DFT results

formula	case	functional	result
gaseous Ir(thd)3	thd: 2,2,6,6-tetramethyl-3,5-heptanedionato	PBE0-D3(BJ)	Ir-O distance (centre to ligand) 1.994 Å; intrinsic atomic orbital charge on the central Ir 1.28 e; Bader charge on the central Ir 1.67 e
reactant complex of the gas-phase protolysis Ir(acac)(cod) + N2H4 → Ir(NH2NH)(cod) + Hacac	singlet; Hacac: acetylacetone (enol), acac: acetylacetonate, cod: 1,5-cyclooctadiene	ωB97X-D3(BJ)	Ir-O distance (bond that the reaction breaks) 2.07 Å; Ir-O Mayer bond order (bond that the reaction breaks) 0.68; H-N distance (bond that the reaction breaks) 1.02 Å; H-N Mayer bond order (bond that the reaction breaks) 0.98; Ir-N distance (bond that the reaction forms) 2.31 Å; Ir-N Mayer bond order (bond that the reaction forms) 0.35